Computed values

At the HSE level, Mg3RuPd2Sn3 in P-62m (remark: doubtful) shows a density of states within about 0.2 eV of the Fermi energy of 0.382 states/eV per atom.
According to r2SCAN+SOC, ordered TaGa0.75Al0.25 in Pmm2 ([001] axis strained uniaxially by +1.5%) has a density of states within about 0.2 eV of the Fermi energy of 0.212 states/eV per atom.
According to revTPSS, Co2Al3 in I4/mmm has a density of states within about 0.2 eV of the Fermi energy of 0.279 states/eV per atom, a spin polarization near the Fermi level of 61.37 % and a largest local spin magnetic moment μ_spin of 0.611 μ_B.
According to r2SCAN+D3(BJ), MgCu4In in F-43m has a density of states within about 0.2 eV of the Fermi energy of 0.438 states/eV per atom.
According to HSE03, Co6CAs2 in P-31m (at 10 GPa) has a density of states within about 0.2 eV of the Fermi energy of 0.409 states/eV per atom, a spin polarization near the Fermi level of -25.87 % and a largest local spin magnetic moment μ_spin of 1.683 μ_B.
According to r²SCAN, HfTa2NbC3 in R3m has a density of states within about 0.2 eV of the Fermi energy of 0.649 states/eV per atom.
At the HSE level, HfFe3PtNi in Pmm2 (at 2.5 GPa) shows a density of states within about 0.2 eV of the Fermi energy of 0.346 states/eV per atom, a spin polarization near the Fermi level of -13.27 % and a largest local spin magnetic moment μ_spin of 3.321 μ_B.
According to BLYP, Cs2Lu2Bi2S in I4/mmm has a density of states within about 0.2 eV of the Fermi energy of 0.283 states/eV per atom.
At the BEEF-vdW level, Mn3CoGa4 in P4/mmm (+2% isotropic strain within the (110) plane) shows a density of states within about 0.2 eV of the Fermi energy of 0.444 states/eV per atom, a spin polarization near the Fermi level of -19.45 % and a largest local spin magnetic moment μ_spin of 2.533 μ_B.
According to OFR2, Zn4Ag3 in I4/mmm has a density of states within about 0.2 eV of the Fermi energy of 0.228 states/eV per atom.
At the rev-vdW-DF2 level, Ta2ZnBr6 in C2/m (lattice fixed to that of Ta2CdBr6) shows a density of states within about 0.2 eV of the Fermi energy of 0.390 states/eV per atom.
According to HSE, Pt6NiBi in P4/mmm (remark: doubtful: the run may have ended in a false, metastable or unconverged electronic or spin state) has a density of states within about 0.2 eV of the Fermi energy of 0.479 states/eV per atom, a spin polarization near the Fermi level of -4.32 % and a largest local spin magnetic moment μ_spin of 1.047 μ_B.
At the DFT-LDA level, PdInF6 in C2/m (remark: doubtful: the average over energy may be far from the value at the Fermi level itself, and can even change the other way) shows a density of states within about 0.2 eV of the Fermi energy of 0.646 states/eV per atom.
At the r²SCAN level, Pb2SiGe2 in Cm ([100] axis strained uniaxially by +2%) (remark: doubtful: the k-mesh, or the interpolation on it, may be too coarse) shows a density of states within about 0.2 eV of the Fermi energy of 0.150 states/eV per atom.
At the HSE level, YCrRh6 in P4/mmm shows a density of states within about 0.2 eV of the Fermi energy of 0.520 states/eV per atom.
According to GGA-PBEsol, Fe3Ni2 in I4/mmm has a density of states within about 0.2 eV of the Fermi energy of 1.182 states/eV per atom, a largest local spin magnetic moment μ_spin of 2.558 μ_B, a MAE per atom (> 0 for easy axis) of 0.077 meV per atom, a MAE density (easy axis if positive) of 1.132 MJ/m³ and an atomic orbital magnetic moment (most magnetic element) of 0.048 μ_B. As measured, Fe0.6Ni0.4 (alloy, Fm-3m) has an ordered moment of 2.44 μB (polycrystal, for Fe, 298 K, disordered, neutron scattering). As measured, Ni0.4Fe0.6 (alloy, Fm-3m) has a magnetic anisotropy constant of 0.001 MJ/m³ (single crystal, 298 K, nominal composition).